First-principles data

We ran MS0 on LaRh2Si2P in I4/mmm, #139 and found that its ΔE_f is -0.80 eV atom⁻¹.
When TiAg2 in Cmcm, #63 is calculated with AM05 (remark: not the ground state; doubtful: it includes the strain energy of another functional's geometry), the ΔE_f is 0.01 eV atom⁻¹.
When AsP3Te6 in Cm, #8 is calculated with LDA (remark: doubtful: it includes the strain energy of another functional's geometry), the ΔE_f is 0.09 eV atom⁻¹.
When Ni2AuPb in P4/mmm, #123 is calculated with SevenNet-0 (machine-learned potential), the ΔE_f is 0.15 eV atom⁻¹.